Relaxed structures from a DFT study of Al on Hf's site next to Ti on Hf's site in HfO2 (Pca21)

They can include metastable forms and reference structures, such as a clean host or a free molecule. Learned potentials proposed many of the starting structures, and made any amorphous part.

A periodic cell (AlHf46O96Ti, charge -1), relaxed in HSE06:
144
Lattice="-5.245 -10.0681 5.0615 -5.245 5.0341 -10.1229 5.245 -5.0341 -10.1229" pbc="T T T"
Hf -0.22 -1.194 -17.641
O -1.43 -4.836 -16.444
O -1.583 0.035 -16.379
O -3.299 -2.715 -15.813
O -0.742 -2.193 -15.848
Hf -2.461 -6.201 -15.168
Hf 0.168 -3.86 -15.178
Al -2.282 -1.304 -15.01
O -3.743 -0.266 -14.119
O -3.818 -5.205 -13.899
O -1.201 -4.854 -13.905
O -1.191 0.115 -13.916
O -4.515 -7.872 -13.384
O -1.913 -7.218 -13.387
O 0.73 -2.866 -13.396
O -1.91 -2.19 -13.372
O -4.551 -2.882 -13.317
Hf -5.418 -6.207 -12.652
Hf 2.463 -3.863 -12.658
Hf -2.791 1.097 -12.744
Hf -2.801 -8.886 -12.63
Hf -0.169 -6.209 -12.648
Hf -2.778 -3.854 -12.626
Hf -0.157 -1.203 -12.634
O -4.025 -0.195 -11.457
O -4.083 -10.232 -11.376
O -1.425 -9.882 -11.364
O -4.046 -5.23 -11.365
O 1.217 -5.221 -11.436
O -1.414 -4.852 -11.354
O 3.853 -4.837 -11.382
O -1.413 0.188 -11.395
O -5.982 -7.259 -10.877
O -0.718 -7.219 -10.858
O 1.914 -2.835 -10.901
O -5.966 -2.167 -10.851
O -3.322 2.161 -10.87
O -3.338 -7.895 -10.819
O -3.335 -2.865 -10.826
O -0.708 -2.189 -10.848
Hf -2.452 -11.247 -10.102
Hf -5.117 -8.916 -10.093
Hf 0.168 -8.859 -10.082
Hf -2.442 -6.221 -10.083
Hf 2.815 -6.191 -10.136
Hf -5.084 -3.854 -10.115
Hf 0.203 -3.887 -10.089
Hf -2.433 -1.184 -10.131
Hf -5.06 1.174 -10.135
O 1.551 -5.1 -8.992
O -6.458 -4.864 -8.852
O -3.82 -0.184 -8.888
O -6.427 0.182 -8.86
O -1.204 0.175 -8.855
O -3.817 -10.259 -8.845
O -1.194 -9.865 -8.833
O -3.825 -5.213 -8.84
O -1.134 -4.926 -8.791
O 4.099 -4.853 -8.812
O 3.335 -7.215 -8.354
O 0.728 -2.803 -8.368
O -1.89 -12.238 -8.321
O -4.555 -7.903 -8.314
O -7.155 -7.248 -8.343
O -1.938 -7.203 -8.278
O -4.555 -2.856 -8.313
O -7.167 -2.171 -8.314
O -1.915 -2.194 -8.329
O -4.544 2.181 -8.315
O 0.649 -7.718 -8.245
Hf -0.161 -11.219 -7.552
Hf -2.796 -8.899 -7.572
Hf -5.429 -6.219 -7.579
Hf -8.042 -3.859 -7.589
Hf -2.798 -3.861 -7.575
Hf 2.45 -3.912 -7.566
Hf -5.422 -1.166 -7.597
Hf -0.163 -1.188 -7.588
Hf -2.799 1.176 -7.597
Hf 2.439 -8.767 -7.472
Ti -0.283 -6.262 -7.498
O 0.913 -5.119 -6.616
O -4.044 -10.247 -6.314
O 1.194 -10.173 -6.282
O -1.425 -9.881 -6.31
O -9.283 -5.219 -6.327
O -4.091 -5.212 -6.307
O -1.532 -4.873 -6.293
O -6.685 -4.848 -6.317
O -4.04 -0.177 -6.347
O -1.42 0.193 -6.323
O -0.695 -12.237 -5.778
O -3.348 -7.888 -5.79
O -5.955 -7.203 -5.778
O -0.731 -7.182 -5.836
O 1.882 -2.87 -5.795
O -8.587 -2.831 -5.807
O -3.356 -2.848 -5.787
O -5.965 -2.162 -5.784
O -0.726 -2.2 -5.809
O -3.34 2.194 -5.8
Hf -5.084 -8.893 -5.055
Hf -7.715 -6.229 -5.054
Hf 0.156 -3.929 -5.122
Hf -2.446 -1.18 -5.067
Hf 0.179 -13.935 -5.041
Hf -2.453 -11.256 -5.038
Hf 0.197 -8.817 -5.019
Hf -2.504 -6.206 -5.046
Hf -5.1 -3.845 -5.048
O -3.821 -10.226 -3.789
O -1.195 -9.874 -3.789
O -9.051 -5.207 -3.787
O -3.833 -5.206 -3.767
O -1.2 -4.861 -3.791
O -6.448 -4.85 -3.779
O -3.821 -0.19 -3.818
O -1.191 0.173 -3.794
O -1.907 -12.257 -3.26
O -4.531 -7.874 -3.253
O -7.153 -7.215 -3.251
O -1.901 -7.226 -3.282
O 0.715 -2.913 -3.274
O -1.911 -2.177 -3.255
O -4.534 -2.852 -3.249
Hf -2.787 -8.887 -2.517
Hf -5.418 -6.202 -2.511
Hf -0.167 -6.214 -2.545
Hf -2.791 -3.846 -2.509
Hf -0.144 -1.214 -2.54
O -4.042 -10.25 -1.258
O -1.421 -9.899 -1.254
O -1.415 -4.848 -1.263
O -4.049 -5.203 -1.225
O -0.689 -2.188 -0.753
O -3.329 -7.874 -0.72
O -5.957 -7.209 -0.722
O -3.338 -2.843 -0.711
Hf -2.465 -11.276 -0.003
Hf -5.072 -8.884 0.007
Hf -2.458 -6.173 0.04
O -3.828 -10.261 1.269
O -3.814 -5.105 1.326
O -4.525 -7.859 1.791

A periodic cell (AlHf46O96Ti, charge -2, net moment 1 μB), relaxed in HSE06:
144
Lattice="-5.245 -10.0681 5.0615 -5.245 5.0341 -10.1229 5.245 -5.0341 -10.1229" pbc="T T T"
Hf -0.139 -1.088 -17.828
O -1.385 0.204 -16.514
O -1.412 -4.84 -16.441
O -0.7 -2.151 -15.927
Hf -2.455 -6.196 -15.163
Hf 0.153 -3.831 -15.195
Hf -2.431 -1.155 -15.201
Al -4.897 -8.785 -15.045
O -1.196 0.185 -13.953
O -3.826 -5.207 -13.902
O -1.209 -4.829 -13.904
O -3.822 -0.176 -13.904
O -4.539 -7.897 -13.392
O -1.924 -7.198 -13.366
O -4.547 -2.855 -13.365
O 0.677 -2.843 -13.398
O -1.931 -2.166 -13.389
Hf -2.789 -8.923 -12.689
Hf 2.412 -3.869 -12.659
Hf -0.183 -1.162 -12.667
Hf -5.394 -6.232 -12.642
Hf -0.19 -6.217 -12.644
Hf -2.798 -3.845 -12.638
Hf -2.817 1.229 -12.61
O 3.561 -5.068 -11.557
O -4.021 -10.263 -11.414
O -1.412 -9.889 -11.359
O -4.054 -5.218 -11.372
O 1.08 -5.191 -11.371
O -1.471 -4.859 -11.37
O -4.042 -0.171 -11.37
O -1.425 0.168 -11.405
O -3.336 -7.895 -10.863
O -0.73 -2.18 -10.872
O -3.344 2.239 -10.862
O -5.943 -7.202 -10.834
O -0.723 -7.221 -10.829
O -3.349 -2.85 -10.843
O 1.888 -2.871 -10.843
O -5.952 -2.173 -10.819
Hf -2.438 -11.253 -10.106
Hf -5.058 -8.892 -10.134
Hf 0.164 -8.906 -10.1
Hf -2.47 -6.227 -10.107
Hf 2.762 -6.199 -10.125
Hf -5.096 -3.873 -10.096
Hf 0.127 -3.851 -10.112
Hf -2.463 -1.171 -10.125
Hf -5.049 1.218 -10.109
O 4.102 -4.767 -9.015
O -3.822 -10.25 -8.872
O -1.207 0.18 -8.872
O -1.191 -9.907 -8.817
O -3.831 -5.218 -8.842
O 1.409 -5.21 -8.85
O -6.456 -4.853 -8.825
O -1.216 -4.858 -8.842
O -3.822 -0.185 -8.846
O -6.446 0.198 -8.847
O -1.92 -12.246 -8.291
O -4.519 -7.894 -8.32
O 0.725 -7.87 -8.315
O -7.148 -7.226 -8.345
O -1.905 -7.226 -8.305
O 3.347 -7.166 -8.303
O -4.538 -2.855 -8.307
O 0.712 -2.857 -8.32
O -7.18 -2.177 -8.27
O -1.908 -2.191 -8.335
O -4.527 2.186 -8.301
Hf -2.782 -8.915 -7.577
Hf 2.468 -8.865 -7.584
Hf -5.451 -6.232 -7.554
Hf -0.167 -6.202 -7.578
Hf -2.804 -3.858 -7.575
Hf 2.474 -3.857 -7.621
Hf -5.43 -1.179 -7.583
Hf -0.166 -1.176 -7.598
Hf -2.796 1.175 -7.581
Hf -0.164 -11.313 -7.512
Hf -8.117 -3.871 -7.47
O -1.409 0.173 -6.351
O -4.038 -10.263 -6.343
O 1.211 -10.238 -6.312
O -1.41 -9.937 -6.293
O -4.058 -5.224 -6.311
O 1.222 -5.214 -6.321
O -9.605 -4.903 -6.339
O -6.733 -4.915 -6.271
O -1.421 -4.859 -6.317
O -4.044 -0.178 -6.328
O -3.306 -7.909 -5.78
O 1.919 -7.884 -5.771
O -5.944 -7.272 -5.815
O -0.704 -7.221 -5.79
O -3.345 -2.862 -5.788
O 1.927 -2.86 -5.791
O -5.956 -2.182 -5.777
O -0.71 -2.187 -5.816
O -3.313 2.161 -5.765
O -0.675 -12.385 -5.733
O -8.587 -2.818 -5.707
Hf -5.068 -8.908 -5.071
Hf -2.45 -1.18 -5.056
Hf -2.405 -11.322 -5.042
Hf 0.173 -8.892 -5.041
Hf -2.45 -6.215 -5.048
Hf -5.104 -3.873 -5.043
Hf 0.186 -3.839 -5.032
Ti -7.586 -6.257 -4.923
O -9.056 -5.185 -3.851
O -3.817 -10.276 -3.804
O -1.189 -9.893 -3.779
O -3.821 -5.224 -3.785
O -1.199 -4.869 -3.793
O -3.847 -0.2 -3.797
O -1.207 0.199 -3.84
O -6.429 -4.831 -3.738
O -4.529 -7.902 -3.266
O -1.904 -7.223 -3.258
O -4.548 -2.864 -3.253
O 0.697 -2.84 -3.253
O -1.915 -2.215 -3.315
O -1.926 -12.214 -3.205
O -7.142 -7.208 -3.238
Hf -2.784 -8.91 -2.539
Hf -5.4 -6.215 -2.515
Hf -0.169 -6.201 -2.507
Hf -2.787 -3.849 -2.521
Hf -0.199 -1.111 -2.463
O -4.03 -10.262 -1.261
O -1.428 -4.863 -1.258
O -1.417 -9.876 -1.247
O -4.042 -5.228 -1.245
O -3.322 -7.888 -0.754
O -5.953 -7.226 -0.726
O -3.356 -2.855 -0.742
O -0.735 -2.202 -0.713
Hf -2.451 -11.237 0.017
Hf -5.059 -8.899 0.003
Hf -2.461 -6.221 0.036
O -3.825 -10.263 1.3
O -3.812 -5.189 1.284
O -4.514 -7.847 1.737

A periodic cell (AlHf46O96Ti, charge -2, net moment 1 μB), relaxed in HSE06:
144
Lattice="-5.245 -10.0681 5.0615 -5.245 5.0341 -10.1229 5.245 -5.0341 -10.1229" pbc="T T T"
Hf -0.14 -1.089 -17.824
O -1.38 0.205 -16.508
O -1.411 -4.836 -16.437
O -0.697 -2.148 -15.919
Hf -2.451 -6.199 -15.16
Hf 0.154 -3.833 -15.187
Hf -2.428 -1.155 -15.2
Al -4.889 -8.792 -15.043
O -3.823 -5.209 -13.898
O -1.21 -4.832 -13.897
O -3.82 -0.176 -13.902
O -1.202 0.194 -13.946
O -4.537 -7.902 -13.386
O -1.92 -7.213 -13.365
O -4.545 -2.854 -13.361
O 0.673 -2.843 -13.386
O -1.93 -2.161 -13.383
Hf -2.789 -8.938 -12.699
Hf 2.412 -3.867 -12.654
Hf -0.181 -1.157 -12.662
Hf -5.389 -6.234 -12.638
Hf -0.188 -6.221 -12.639
Hf -2.796 -3.843 -12.634
Hf -2.818 1.224 -12.621
O 3.564 -5.066 -11.552
O -4.015 -10.266 -11.416
O -1.405 -9.883 -11.369
O -4.049 -5.216 -11.369
O 1.08 -5.19 -11.367
O -1.47 -4.856 -11.365
O -4.038 -0.151 -11.367
O -1.423 0.197 -11.396
O -3.333 -7.898 -10.864
O -0.728 -2.17 -10.867
O -5.939 -7.202 -10.827
O -0.721 -7.217 -10.821
O 1.889 -2.871 -10.837
O -3.346 -2.841 -10.841
O -5.947 -2.169 -10.814
O -3.346 2.271 -10.841
Hf -2.433 -11.252 -10.107
Hf -5.053 -8.89 -10.131
Hf 0.167 -8.908 -10.101
Hf -2.468 -6.23 -10.105
Hf 2.761 -6.198 -10.121
Hf -5.091 -3.87 -10.095
Hf 0.128 -3.847 -10.109
Hf -2.459 -1.162 -10.118
Hf -5.06 1.214 -10.096
O 4.097 -4.768 -9.008
O -3.824 -10.249 -8.872
O -1.201 0.178 -8.869
O -1.193 -9.904 -8.819
O -3.831 -5.216 -8.839
O 1.408 -5.209 -8.847
O -6.454 -4.856 -8.837
O -1.216 -4.857 -8.838
O -3.822 -0.183 -8.843
O -6.446 0.199 -8.841
O -1.924 -12.242 -8.282
O -4.522 -7.893 -8.309
O 0.725 -7.872 -8.311
O -7.148 -7.219 -8.323
O -1.907 -7.223 -8.299
O 3.346 -7.167 -8.298
O -4.536 -2.856 -8.301
O 0.714 -2.858 -8.314
O -7.177 -2.175 -8.263
O -1.905 -2.188 -8.333
O -4.529 2.187 -8.295
Hf -2.783 -8.914 -7.573
Hf 2.467 -8.867 -7.579
Hf -0.165 -6.202 -7.577
Hf -2.798 -3.857 -7.573
Hf 2.476 -3.858 -7.618
Hf -5.426 -1.179 -7.574
Hf -0.162 -1.174 -7.595
Hf -2.791 1.183 -7.571
Hf -0.165 -11.314 -7.511
Hf -5.448 -6.214 -7.548
Hf -8.11 -3.871 -7.467
O -4.039 -10.259 -6.34
O 1.212 -10.239 -6.308
O -1.408 -9.937 -6.292
O -4.036 -5.225 -6.311
O 1.227 -5.216 -6.319
O -9.597 -4.912 -6.343
O -6.689 -4.866 -6.292
O -1.41 -4.854 -6.313
O -4.042 -0.18 -6.319
O -1.402 0.175 -6.346
O -3.302 -7.909 -5.773
O 1.921 -7.885 -5.767
O -5.922 -7.219 -5.763
O -0.701 -7.221 -5.787
O -3.341 -2.861 -5.787
O 1.933 -2.864 -5.78
O -5.945 -2.168 -5.763
O -0.706 -2.185 -5.81
O -0.672 -12.387 -5.729
O -8.582 -2.822 -5.702
O -3.311 2.156 -5.744
Hf -5.064 -8.899 -5.06
Hf -2.449 -1.178 -5.053
Hf -2.401 -11.322 -5.039
Hf 0.175 -8.892 -5.038
Ti -7.611 -6.278 -4.958
Hf -2.445 -6.212 -5.045
Hf -5.102 -3.877 -5.05
Hf 0.186 -3.839 -5.033
O -9.068 -5.186 -3.87
O -3.813 -10.275 -3.804
O -1.184 -9.895 -3.778
O -3.82 -5.226 -3.784
O -6.435 -4.879 -3.774
O -1.195 -4.868 -3.788
O -3.847 -0.202 -3.79
O -1.207 0.201 -3.835
O -4.518 -7.911 -3.252
O -1.898 -7.222 -3.253
O -1.918 -2.216 -3.312
O -1.924 -12.213 -3.199
O -7.133 -7.224 -3.187
O -4.555 -2.874 -3.244
O 0.698 -2.842 -3.244
Hf -2.776 -8.912 -2.536
Hf -5.405 -6.228 -2.513
Hf -0.168 -6.2 -2.502
Hf -2.79 -3.853 -2.519
Hf -0.203 -1.111 -2.464
O -4.021 -10.266 -1.26
O -1.427 -4.863 -1.252
O -1.409 -9.877 -1.248
O -4.038 -5.232 -1.241
O -3.313 -7.894 -0.746
O -5.942 -7.218 -0.703
O -3.355 -2.855 -0.74
O -0.733 -2.201 -0.707
Hf -2.447 -11.235 0.021
Hf -5.053 -8.901 0.007
Hf -2.463 -6.222 0.04
O -3.824 -10.264 1.3
O -3.812 -5.19 1.288
O -4.512 -7.848 1.743

A periodic cell (AlHf46O96Ti, charge -3, net moment 2 μB), relaxed in HSE06:
144
Lattice="-5.245 -10.0681 5.0615 -5.245 5.0341 -10.1229 5.245 -5.0341 -10.1229" pbc="T T T"
Hf -0.122 -1.175 -17.699
O -1.424 -4.819 -16.459
O -1.393 0.186 -16.444
O -3.315 -2.894 -15.857
O -0.706 -2.173 -15.912
Hf -2.449 -6.189 -15.203
Hf 0.167 -3.864 -15.197
Hf -2.473 -1.168 -15.22
O -3.857 -0.2 -13.978
O -3.832 -5.23 -13.917
O -1.216 -4.839 -13.919
O -1.232 0.183 -13.92
O -1.921 -7.2 -13.406
O -4.554 -2.866 -13.376
O 0.706 -2.86 -13.405
O -1.93 -2.174 -13.392
O -4.518 -7.884 -13.347
Hf -2.81 1.167 -12.668
Hf -2.763 -8.861 -12.612
Hf -5.402 -6.192 -12.633
Hf -0.189 -6.205 -12.647
Hf -2.799 -3.864 -12.646
Hf 2.439 -3.87 -12.649
Hf -0.192 -1.195 -12.637
O -4.025 -10.239 -11.368
O -1.416 -9.892 -11.364
O -4.03 -5.2 -11.393
O 1.205 -5.237 -11.425
O -1.423 -4.837 -11.355
O 3.851 -4.832 -11.384
O -4.061 -0.166 -11.428
O -1.426 0.172 -11.382
O -0.737 -7.243 -10.9
O -3.353 -2.828 -10.899
O 1.919 -2.84 -10.898
O -5.987 -2.176 -10.856
O -0.696 -2.205 -10.862
O -3.313 2.18 -10.854
O -3.315 -7.882 -10.785
O -5.957 -7.214 -10.834
Hf -2.449 -11.243 -10.107
Hf -5.064 -8.883 -10.091
Hf 2.832 -6.195 -10.122
Hf 0.186 -3.921 -10.05
Hf -5.04 -3.849 -10.081
Hf -2.421 -1.231 -10.078
Hf -5.062 1.165 -10.133
Hf 0.167 -8.811 -10.039
Hf -2.398 -6.181 -9.994
O 1.661 -5.016 -9.016
O -3.911 -5.298 -8.867
O -6.491 -4.826 -8.853
O -3.818 -0.158 -8.882
O -6.448 0.194 -8.872
O -3.837 -10.268 -8.845
O -1.209 -9.887 -8.836
O -0.947 -5.119 -8.844
O 4.16 -4.875 -8.843
O -1.206 0.223 -8.843
O -4.571 -2.794 -8.388
O -1.857 -2.156 -8.359
O -1.911 -12.253 -8.314
O -4.569 -7.931 -8.262
O 0.666 -7.741 -8.258
O -7.163 -7.204 -8.308
O 3.357 -7.191 -8.305
O 0.74 -2.836 -8.304
O -7.199 -2.146 -8.301
O -4.515 2.186 -8.333
O -1.924 -7.24 -8.226
Hf -0.174 -11.249 -7.573
Hf -2.805 -8.903 -7.553
Hf 2.406 -8.812 -7.57
Hf -5.39 -6.177 -7.589
Hf -8.032 -3.858 -7.593
Hf 2.479 -3.876 -7.591
Hf -5.407 -1.178 -7.61
Hf -0.202 -1.207 -7.59
Hf -2.777 1.172 -7.6
Ti -2.813 -3.882 -7.52
Al -0.371 -6.313 -7.429
O 1.182 -5.313 -6.467
O -4.058 -10.267 -6.311
O 1.193 -10.249 -6.319
O -1.431 -9.92 -6.312
O -4.046 -5.297 -6.252
O -9.264 -5.219 -6.319
O -1.346 -4.944 -6.339
O -6.647 -4.838 -6.325
O -4.032 -0.181 -6.349
O -1.415 0.187 -6.316
O -0.691 -12.248 -5.771
O -0.715 -7.251 -5.803
O -5.951 -7.211 -5.764
O 1.907 -2.903 -5.77
O -8.565 -2.849 -5.79
O -5.956 -2.163 -5.798
O -0.711 -2.191 -5.772
O -3.336 2.187 -5.799
O -3.322 -7.93 -5.742
O -3.356 -2.858 -5.671
Hf 0.147 -3.953 -5.163
Hf -5.079 -8.891 -5.051
Hf 0.147 -8.888 -5.051
Hf -2.456 -6.184 -5.093
Hf -5.045 -3.854 -5.062
Hf -2.453 -1.201 -5.054
Hf 0.2 -13.924 -5.044
Hf -2.47 -11.268 -5.044
Hf -7.673 -6.209 -5.05
O -3.83 -10.252 -3.785
O -1.211 -9.881 -3.782
O -9.013 -5.196 -3.775
O -3.826 -5.223 -3.752
O -6.431 -4.841 -3.778
O -1.225 -4.837 -3.8
O -3.844 -0.187 -3.82
O -1.205 0.182 -3.789
O -1.888 -12.252 -3.263
O -1.924 -7.212 -3.255
O 0.7 -2.874 -3.267
O -4.546 -7.893 -3.224
O -7.152 -7.195 -3.236
O -4.554 -2.861 -3.21
O -1.931 -2.15 -3.208
Hf -2.795 -8.891 -2.518
Hf -5.402 -6.189 -2.504
Hf -0.194 -6.218 -2.531
Hf -2.808 -3.849 -2.512
Hf -0.153 -1.198 -2.535
O -1.426 -9.902 -1.259
O -1.427 -4.845 -1.268
O -4.034 -10.263 -1.248
O -4.049 -5.195 -1.217
O -3.341 -7.885 -0.712
O -5.956 -7.215 -0.707
O -3.318 -2.855 -0.681
O -0.669 -2.176 -0.73
Hf -2.465 -11.263 0.007
Hf -5.081 -8.906 0.002
Hf -2.463 -6.189 0.018
O -3.841 -10.257 1.274
O -3.838 -5.158 1.3
O -4.538 -7.888 1.806

A periodic cell (AlHf46O96Ti, charge -1), relaxed in DD-r2SCAN (21.2% exact exchange):
144
Lattice="-5.2256 -10.0338 5.043 -5.2256 5.0169 -10.086 5.2256 -5.0169 -10.086" pbc="T T T"
Hf -0.221 -1.187 -17.578
O -1.417 -4.815 -16.382
O -1.563 0.048 -16.32
O -0.735 -2.175 -15.774
O -3.28 -2.713 -15.747
Hf -2.455 -6.179 -15.113
Hf 0.164 -3.848 -15.121
Al -2.276 -1.304 -14.947
O -3.739 -0.276 -14.058
O -1.206 -4.834 -13.854
O -1.198 0.113 -13.866
O -3.814 -5.196 -13.849
O -4.508 -7.857 -13.323
O -1.913 -7.188 -13.325
O -4.541 -2.882 -13.259
O 0.719 -2.866 -13.332
O -1.909 -2.179 -13.309
Hf -2.78 1.091 -12.693
Hf -2.792 -8.86 -12.585
Hf -5.399 -6.186 -12.607
Hf -0.169 -6.188 -12.602
Hf 2.454 -3.853 -12.611
Hf -2.769 -3.848 -12.581
Hf -0.156 -1.198 -12.587
O 1.22 -5.212 -11.39
O -4.003 -0.202 -11.41
O -1.4 0.191 -11.354
O -4.058 -10.207 -11.333
O -1.411 -9.844 -11.324
O -4.024 -5.22 -11.325
O -1.402 -4.832 -11.313
O 3.843 -4.819 -11.341
O -3.321 -7.879 -10.768
O -5.952 -7.225 -10.824
O -0.711 -7.189 -10.808
O -3.318 -2.865 -10.775
O 1.914 -2.84 -10.843
O -5.938 -2.154 -10.8
O -0.7 -2.175 -10.794
O -3.306 2.144 -10.816
Hf -2.445 -11.207 -10.066
Hf -5.104 -8.893 -10.059
Hf 2.797 -6.171 -10.097
Hf 0.198 -3.877 -10.054
Hf -5.067 -3.844 -10.079
Hf -2.428 -1.178 -10.094
Hf -5.046 1.167 -10.096
Hf 0.165 -8.833 -10.048
Hf -2.437 -6.202 -10.047
O 1.511 -5.116 -8.939
O -3.818 -0.192 -8.854
O -3.813 -10.231 -8.813
O -1.199 -9.829 -8.803
O -3.821 -5.204 -8.809
O -1.143 -4.899 -8.761
O -6.444 -4.843 -8.821
O 4.064 -4.832 -8.784
O -6.419 0.19 -8.823
O -1.21 0.179 -8.823
O -1.891 -12.191 -8.278
O -4.545 -7.886 -8.272
O -7.136 -7.218 -8.3
O 3.318 -7.185 -8.313
O -4.546 -2.855 -8.271
O 0.718 -2.807 -8.325
O -7.148 -2.158 -8.272
O -1.916 -2.179 -8.286
O -4.535 2.164 -8.269
O 0.643 -7.709 -8.207
O -1.933 -7.171 -8.238
Hf -5.41 -6.199 -7.553
Hf -8.013 -3.849 -7.561
Hf -5.403 -1.161 -7.568
Hf -0.163 -1.183 -7.561
Hf -2.79 1.168 -7.568
Hf -0.16 -11.18 -7.526
Hf -2.784 -8.87 -7.546
Hf 2.432 -8.746 -7.452
Ti -0.266 -6.228 -7.483
Hf -2.788 -3.852 -7.55
Hf 2.435 -3.904 -7.538
O 0.924 -5.11 -6.572
O -4.02 -10.221 -6.291
O 1.198 -10.146 -6.261
O -1.411 -9.841 -6.288
O -9.243 -5.208 -6.303
O -4.067 -5.202 -6.287
O -1.515 -4.851 -6.274
O -6.653 -4.828 -6.295
O -4.018 -0.184 -6.322
O -1.408 0.196 -6.3
O -3.33 -7.87 -5.758
O -0.72 -7.15 -5.808
O 1.881 -2.868 -5.761
O -8.551 -2.832 -5.774
O -3.338 -2.848 -5.754
O -5.938 -2.15 -5.752
O -0.717 -2.186 -5.775
O -3.322 2.176 -5.764
O -0.688 -12.19 -5.746
O -5.929 -7.174 -5.745
Hf 0.153 -3.915 -5.098
Hf 0.174 -13.891 -5.023
Hf -2.444 -11.216 -5.02
Hf -5.066 -8.867 -5.038
Hf 0.194 -8.787 -5.005
Hf -7.689 -6.207 -5.034
Hf -2.49 -6.185 -5.033
Hf -5.082 -3.838 -5.031
Hf -2.44 -1.175 -5.048
O -3.816 -10.2 -3.776
O -1.2 -9.836 -3.777
O -9.033 -5.201 -3.771
O -3.827 -5.198 -3.758
O -6.436 -4.83 -3.767
O -1.206 -4.84 -3.778
O -3.817 -0.197 -3.802
O -1.197 0.177 -3.78
O -1.9 -7.196 -3.26
O -1.909 -12.21 -3.234
O -4.522 -7.857 -3.23
O -7.135 -7.184 -3.227
O -4.525 -2.853 -3.226
O 0.705 -2.912 -3.247
O -1.911 -2.166 -3.232
Hf -2.777 -8.86 -2.51
Hf -5.399 -6.181 -2.503
Hf -0.162 -6.191 -2.539
Hf -2.781 -3.84 -2.503
Hf -0.147 -1.208 -2.529
O -4.02 -10.223 -1.255
O -1.409 -9.859 -1.251
O -1.402 -4.827 -1.258
O -4.027 -5.194 -1.224
O -3.311 -7.856 -0.706
O -5.93 -7.179 -0.708
O -3.321 -2.844 -0.699
O -0.684 -2.174 -0.736
Hf -2.457 -11.235 -0.004
Hf -5.056 -8.858 0.006
Hf -2.45 -6.154 0.037
O -3.824 -10.234 1.264
O -3.811 -5.102 1.318
O -4.516 -7.843 1.797
